Calculated properties

compound; symmetry; system; functional; remark; highest zone-center phonon frequency [cm-1]
B2 RuAl; Pm-3m; -1.5% biaxial strain in the (110) plane; DFT (PBEsol); without LO-TO splitting; 353
Nb2CdCl6; C2/m, monoclinic; -; rVV10; without LO-TO splitting; 335
double perovskite Ba2ScSbO6; -; +2.25% biaxial strain parallel to (001), zero out-of-plane strain; r2SCAN meta-GGA; without LO-TO splitting; 703
Ti5Ru; Cmmm, orthorhombic; uniaxially strained by +3% along [100]; CHGNet 0.3.0 (machine-learned potential); without LO-TO splitting; 191